r2SCAN molecular dynamics gives the recoil ejection of SiHBr from the surface of initially bare Si(100), with buckled dimers (p(2×2)), then modified (added HBr: 5.1 per nm²) (kick along the outward normal to the group SiHBr as a whole, which has 2 Si-Si bonds to the surface and whose Si lies 2.12 Å below the highest atom, 1.18 nm² cell at 0 K, one trajectory after a recoil of 10.37 eV) a net restoring force F acting on the recoiling SiHBr at 121.1 fs of 0.52 eV/Å and a net restoring force F acting on the recoiling SiHBr at 147.5 fs of 0.20 eV/Å.
LAK on r2SCAN geometries predicts that 1.3×10²¹ cm⁻³ V-doped SiC (polytype 4H, P63mc, Si-site dopant fraction 2.78%) (periodic array of neutral dopants, site beside 4 C (quasi-cubic), at the undoped r2SCAN lattice, site symmetry m, no spin-orbit coupling) (remark: not checked against measurements; another form is close in energy, and other methods may prefer it) has a mean position of the minority-spin V d resonance in the conduction band with respect to the valence band top of 3.37 eV, a bottom of the minority-spin V d level in the conduction band above the valence band edge of 2.64 eV, a maximum energy of the minority-spin V d level within the conduction band above the VBM of 4.16 eV, a fractional occupation of the conduction-band V d level in the minority spin channel of 0.0 % and a V-projected weight of the minority-spin V d level within the conduction band of 63 %.
r2SCAN predicts that an O atom (bonded to 1 Ga and 2 Zn; 3.85 Å from the defect) at an O vacancy holding two H (charge +2; as one H on metal and a hydroxyl; the missing O was bonded to 3 Ga; nearest metals Ga at 1.6 Å, Ga at 2.6 Å, Ga at 3.0 Å, Ga at 3.3 Å and Ga at 3.3 Å) in amorphous GaZnO_x (Ga/Zn = 5/1) (remark: such values missed their lab check; a learned potential made the glass) has a ¹⁷O quadrupole coupling constant (C_Q) of 5.24 MHz and an asymmetry parameter η of the electric field gradient tensor of 0.66.
rev-vdW-DF2 predicts that the reaction Ti(N(CH3)2)3(Cp)* → Ti(CH3NCH2)(N(CH3)2)2(Cp)* + H* on Si/Ti-terminated C54-TiSi2(131) (axes a < b < c) (remark: the barrier may be too low, as DFT didn't follow the whole path) has a stretched C-H bond length in the TS geometry (bond breaking) of 1.83 Å, an imaginary frequency of the transition state (magnitude, rigid slab) of 502 1/cm, a Bader charge on the adsorbate in the transition state (net) of -0.76 e and a zero-point energy contribution to the forward activation barrier of -0.21 eV.
r2SCAN gives Mg on In's site next to P on In's site in zinc-blende InP (F-43m) (charge 0, C1 symmetry, local vibrational mode: the 11th highest of 12 found about its light atoms, in a phonon gap) (remark: further local modes may be missing) a proportion of the vibrational mode's kinetic energy localised on one phosphorus atom 2.31 Å from the defect's phosphorus of 0.03, a fraction of the mode's kinetic energy on a nearby In atom (2nd largest contribution among 3 such atoms) of 0.03, a squared amplitude of the normalized mass-weighted eigenvector on a nearby In atom (3rd largest value among 3 such atoms) of 0.03, a proportion of the vibrational mode's kinetic energy localised on one phosphorus atom 2.25 Å from the defect's phosphorus of 0.03 and a displacement angle θ relative to ⟨111⟩ (defect P) of 15 degrees.
PBEsol gives a single Nb adatom at an A step (with a square microfacet) of Pd(111) (remark: the same calculation in r2SCAN+rVV10 missed its lab check on metal adatoms; the adatom is metastable, as it's lower once it enters or rearranges the surface) an adsorption energy of the adatom attached to the step from the lower terrace, free-atom reference (negative = bound) of -8.542 eV.
r2SCAN+rVV10 gives TaCl5 adsorbed on bare bixbyite-structured In2O3(111) (coverage 0.56 per nm², reacted: split into TaCl4 (on In and O) and Cl (on In), 1 Ta-Cl bond opened) (remark: not checked against measurements; other products may be lower) a reactive adsorption energy relative to the gas-phase molecule (negative = exothermic) of -3.84 eV.
r2SCAN predicts that a Zn atom (neighbours O at 1.88, 1.88 and 1.90 Å; nearest metal Zn at 2.63 Å; 2.14 Å from the defect) at an O vacancy (charge +2; the missing O was bonded to 2 In and 2 Zn; nearest metals Zn at 2.1 Å, In at 2.2 Å, In at 2.6 Å, Zn at 2.8 Å and Zn at 3.1 Å) in amorphous In-Ga-Zn-O (In:Ga:Zn = 5:1:6) (remark: not checked against measurements; a learned potential made the glass; without the cell's charged background, about 0.2 eV higher per unit of positive charge; with the core hole its sign may differ) has an initial-state Zn 1s core-level shift (CLS) from the mean Zn binding energy in the defect-free film of 1.12 eV and an initial-state zinc 1s core-electron binding energy minus that of the same atom without the defect of 1.18 eV.